KFeO<sub>6</sub>I (#149), at 5 GPa
functional: MACE-MPA-0 (machine-learned potential)
volume: 14.2 Å³ per atom

Pb<sub>3</sub>Sb<sub>2</sub>O<sub>8</sub> (#12), +3% equibiaxial strain in (001)
functional: r2SCAN+rVV10
longest distance from Sb to its first shell of neighbours: 1.956 Å
strain normal to the (001) plane: -3.437 %

Na<sub>2</sub>AuCoO<sub>4</sub> (#6), at 2 GPa
functional: PBEsol
lattice constant a: 3.409 Å
lattice constant b: 5.645 Å
lattice constant c: 5.741 Å
density: 5.761 g/cm³
mean distance to the nearest neighbour: 1.968 Å
shortest distance from Au to its first shell of neighbours: 1.979 Å

Ca<sub>2</sub>Y<sub>3</sub>ScO<sub>8</sub> (#8)
functional: MACE-MPA-0 (machine-learned potential)
energy of formation: -3.46 eV per atom